* CsIrLaSi4 in Cmcm, #63: DFT-r2SCAN magnetic moment per atom 0.00 μB per atom
* Cu2Ga in P-62m, #189: DFT-r2SCAN magnetic moment per atom 0.00 μB per atom
* Ba2HgTeO6 in C2/m: DFT-r2SCAN magnetic moment per atom 0.00 μB per atom
* LiMgNiSb in F-43m: DFT-HSE06 magnetic moment per atom 0.00 μB per atom
* delafossite copper aluminum dioxide in R-3m, #166: r2SCANh magnetic moment per atom 0.00 μB per atom
* Pd7Se4 in P-43m: DFT-HSE06 magnetic moment per atom 0.08 μB per atom
* B4ScW2 in Immm, #71: DFT-r2SCAN magnetic moment per atom 0.00 μB per atom
* C2TiW in P63/mmc, #194: DFT-r2SCAN magnetic moment per atom 0.00 μB per atom
* AlAsBr2I4 in P-1, #2: r2SCAN+rVV10 magnetic moment per atom 0.00 μB per atom
* CuGe6NiSc7Zr in P-1, #2: DFT-r2SCAN magnetic moment per atom 0.00 μB per atom
* CsRbBa2Zr2Nb2O12 in P-4m2: DFT-r2SCAN magnetic moment per atom 0.00 μB per atom
* ZrW3Re4N12 in C2/m: DFT-PBEsol magnetic moment per atom 0.00 μB per atom
* Ti2GaN in Cmcm: revTPSS magnetic moment per atom 0.00 μB per atom
* N27RhV26 in P-6m2, #187: DFT-r2SCAN (remark: the magnetic order is undecided) magnetic moment per atom 0.03 μB per atom
* Ho2PdSn6 in Cmmm: DFT-r2SCAN (remark: 4f moments left out) magnetic moment per atom 0.00 μB per atom
* Ca3CdF8 in Pm-3m, #221: DFT-r2SCAN magnetic moment per atom 0.00 μB per atom